Computed values

IrAu8 in I4/mmm by GGA-PBEsol → volume per atom 16.6 A^3/atom
Bi4Se3SCl4 in Pm by rev-vdW-DF2 → volume per atom 27.6 A^3/atom
CdSrCa3O5 in Cm by r²SCAN → volume per atom 14.4 A^3/atom
Hf2Ti2Al3 in Cmmm by MACE-MPA-0 (machine-learned potential) → volume per atom 17.8 A^3/atom
Ba5Mg4In4 in C2/m by PET-OMAD-S (machine-learned potential) → volume per atom 33.9 A^3/atom
VCrFe in P4/nmm by GGA-PBEsol → volume per atom 11.5 A^3/atom
RuPtAl4 in R-3m by r²SCAN → volume per atom 16.9 A^3/atom
MgV2Ir3 in P4/mmm by r²SCAN → volume per atom 14.2 A^3/atom
TaWN2 in Cmc21 by r²SCAN → volume per atom 10.5 A^3/atom
InGaPAs in P2221 by GGA-PBEsol → volume per atom 24.0 A^3/atom
Sc3ZnN in Cmcm by GGA-PBEsol → volume per atom 16.5 A^3/atom
In4NPAs2 in Pmm2 by GAM → volume per atom 25.7 A^3/atom
NaLiBe2As2 in P-3m1 by HSE → volume per atom 17.0 A^3/atom
Sr3Cu2Sn4 in C2/m by r²SCAN → volume per atom 28.9 A^3/atom
NiPd2Zn3 in P4/mmm by SG4 → volume per atom 13.0 A^3/atom
MgCuAgZn6 in Cm by GGA-PBEsol → volume per atom 14.4 A^3/atom